Crystal; Space group; Theory; Volume [Å3/atom]
ordered Sb2Se0.5S0.5; P-3m1; PBE+D3(BJ); 26
LuYLa2O6; Pm; DFT (PBE); 15